Relaxed structures from a DFT study of the gas-phase abstraction Pt(CH3)3Cp + NH2 → Pt(CH2)(CH3)2Cp + NH3

They can include metastable forms and fragments. Learned potentials proposed many of the starting structures.

The reactants' complex (8 C, 16 H, 1 N and 1 Pt atoms, doublet), relaxed in ωB97X-D3(BJ):
26
pbc="F F F"
Pt -0.014 0.161 -0.388
C 0.78 1.661 0.77
H 1.879 1.658 0.76
H 0.438 1.549 1.812
H 0.432 2.638 0.399
C 0.855 1.179 -1.94
H 1.872 1.515 -1.695
H 0.905 0.521 -2.822
H 0.241 2.06 -2.182
C 1.787 -0.821 -0.297
H 1.768 -1.567 0.514
H 2.627 -0.134 -0.121
H 1.963 -1.349 -1.247
C -1.385 -1.546 0.358
H -0.991 -2.375 0.945
C -1.879 -0.331 0.888
H -1.927 -0.078 1.947
C -2.292 0.504 -0.21
H -2.744 1.492 -0.133
C -2.065 -0.228 -1.411
H -2.265 0.131 -2.421
C -1.482 -1.484 -1.077
H -1.211 -2.274 -1.775
N 0.531 -1.148 3.192
H 0.809 -0.632 2.348
H 1.368 -1.101 3.787
